r2SCAN-D4//ωB97X-D3(BJ) gives the gas-phase dissociative electron attachment e⁻ + IrMeF3 → IrF3 + CH3⁻ (remark: not checked against measurements; a ground state's spin is unsure) a 0 K thermochemical threshold energy of 2.44 eV.
B2GP-PLYP-D3(BJ)//ωB97X-D3(BJ) gives the process CaF(g) + e⁻ → Ca⁺(g) + F(g) + 2e⁻ (remark: not checked against measurements) a 0 K thermochemical threshold energy of 11.42 eV.
r2SCAN-D4//ωB97X-D3(BJ) gives the gas-phase dissociative ionization e⁻ + TeOCl → TeCl⁺ + O + 2 e⁻ (remark: not checked against measurements) a 0 K thermochemical threshold energy of 12.64 eV.
r2SCAN-D4//ωB97X-D3(BJ) predicts that the gas-phase dissociative ionization e⁻ + HfCpBr3 → HfCpBr2⁺ + Br + 2 e⁻ (remark: not checked against measurements) has a 0 K thermochemical threshold energy of 11.10 eV.